orthorhombic BaF8Sc2 [Cmmm]; r2SCAN+rVV10; compression modulus: 58 GPa
tetragonal Br2Co3Mn4S6 [P-4m2]; r2SCAN+rVV10; magnetic moment per atom: 0.00 μB per atom
orthorhombic BH5Mg [I2_12_12_1]; a learned potential, harmonic, on a structure that the potential relaxed and DFT didn't; frequency of the softest zone-centre optic mode with a machine-learning interatomic potential (negative when imaginary): -32 cm^-1; highest Γ-point phonon frequency without LO-TO splitting (machine-learning potential): 2455 cm^-1; lowest cell-doubling zone-boundary phonon frequency (MLIP, imaginary modes shown as negative): -60 cm^-1; most negative phonon frequency (MLIP, 0 if no imaginary modes): -60 cm^-1; phonon ω_max (MLIP): 2457 cm^-1
monoclinic BaIn2Mg2N4 [C2/m]; r2SCAN meta-GGA; calculated band gap: 1.41 eV
trigonal Ni2O7V2 [P-31m]; r2SCAN+rVV10; density: 3.74 g/cm^3; crystal binding energy relative to isolated atoms: 5.71 eV/atom
tetragonal InMgPd [P4/mbm]; r2SCAN+rVV10; heat of formation: -0.51 eV/atom
hexagonal B2BeRe6 [P6_222]; r2SCAN meta-GGA; magnetic moment per atom: 0.00 μB per atom
orthorhombic BiCs2In [Ibca]; r2SCAN meta-GGA; heat of formation: -0.42 eV/atom
orthorhombic BaMn2Te3 [Cmcm]; r2SCAN meta-GGA; mean atomic volume: 30.9 A^3/atom
Cs3Sn3SiCl13 [P-3]; HSEsol; calculated band gap: 4.85 eV
orthorhombic Mn3Rh [Cmcm]; r2SCAN meta-GGA; heat of formation: -0.31 eV/atom
rhombohedral BNU2 [R-3m]; r2SCAN meta-GGA; mean atomic volume: 14.1 A^3/atom
hexagonal Co2Y [P6_3/mmc]; r2SCAN meta-GGA; density: 7.31 g/cm^3; crystal binding energy relative to isolated atoms: 4.60 eV/atom; N(EF): 0.745 per eV per atom
tetragonal Cl12Mn3Rb2 [P-4]; DFT (PBE); magnetic moment per atom: 0.68 μB per atom
hexagonal CaNaSb [P-62m]; r2SCAN meta-GGA; density: 3.55 g/cm^3; crystal binding energy relative to isolated atoms: 2.87 eV/atom
GdRuB4 [Cmmm]; r2SCAN meta-GGA; modulus of rigidity (G): 189.5 GPa; E-modulus: 444 GPa
monoclinic Cl6CrCs2Pb [C2/c]; r2SCAN+U+rVV10; mean atomic volume: 30.3 A^3/atom
cubic Ta [Fd-3m]; DFT (PBE); density: 15.93 g/cm^3; ΔE vs. competing phases: 115 meV/atom; crystal binding energy relative to isolated atoms: 8.02 eV/atom; N(EF): 1.10 per eV per atom; vs experiment: Ta (Im-3m): density 16.67 g/cm³ (293 K, X-ray); Ta (bcc, Im-3m): cohesive energy 781 kJ/mol (heat of atomization at 298 K)
triclinic Ag3BaO8P2 [P-1]; r2SCAN meta-GGA (remark: the magnetic order is undecided); maximum local magnetic moment: 0.44 μ_B; magnetization: 0.00 T; energy gain of the FM state over the most stable alternative spin configuration: -1 meV per magnetic atom
NiF3 [R-3]; HSE06 hybrid DFT; calculated band gap: 2.08 eV
cubic BiCrO3 [Fd-3m]; PET-OMat, harmonic (on a structure that the potential relaxed and DFT didn't); frequency of the softest zone-centre optic mode with a machine-learning interatomic potential (negative when imaginary): -39 cm^-1; highest Γ-point phonon frequency without LO-TO splitting (machine-learning potential): 604 cm^-1; lowest cell-doubling zone-boundary phonon frequency (MLIP, imaginary modes shown as negative): -39 cm^-1; most negative phonon frequency (MLIP, 0 if no imaginary modes): -39 cm^-1; phonon ω_max (MLIP): 607 cm^-1
hexagonal Cl4SSr3 [P6_3mc]; r2SCAN meta-GGA; heat of formation: -2.70 eV/atom
hexagonal F3LiPb [P6_3]; r2SCAN meta-GGA; density: 7.08 g/cm^3; ΔE vs. competing phases: 33 meV/atom; crystal binding energy relative to isolated atoms: 4.18 eV/atom
tetragonal La3N6Os2 [I4/mmm]; r2SCAN meta-GGA; density: 9.53 g/cm^3; crystal binding energy relative to isolated atoms: 6.05 eV/atom; N(EF): 0.30 per eV per atom